Computed values

| crystal | symmetry | functional | volume per atom [Å³/atom] |
|---|---|---|---|
| Ba2CsAsCl2 | P-6m2 | PBE | 39.7 |